Calculated properties

RPBE predicts that a neutral Cᵢ center in Al₃Ag (space group P4/mmm) (-1% biaxial strain in the (001) plane, 32-atom supercell) has a density of states N(E) averaged over approximately EF ± 0.4 eV of 0.305 states/eV per atom.
PET-OMat-S (machine-learned potential) predicts that a Hg(In) center in indium bismuthide (InBi) (space group F4̄3m) (1 out of 16) has a substitution energy of 0.48 eV.